Computed values

Calculations on Sr<sub>2</sub>ScNbO<sub>6</sub> (#87) with r²SCAN yield an average volume per atom of 13 Å³/atom. With r²SCAN+rVV10, we obtain for ordered Rb<sub>0.5</sub>Na<sub>0.5</sub>CuO<sub>2</sub> (#11) a compression modulus of 47 GPa. With r²SCAN+rVV10, we obtain for RbVMoCl<sub>6</sub> (#156) a maximum magnetic moment on an individual atom of 2.25 μB and a magnetisation μ<sub>0M</sub> of 0.00 T. Calculations on TlBiO<sub>2</sub> (#129) with HSE yield a calculated VBM–CBM gap of 0.0 eV.